Calculated properties

Bi₂VSbO₈ in P-1 by HSE03 (remark: doubtful: it includes the strain energy of another functional's geometry) => energy of mixing from BiSbO4 and BiVO4 in the C2/c structure 11.41 meV/atom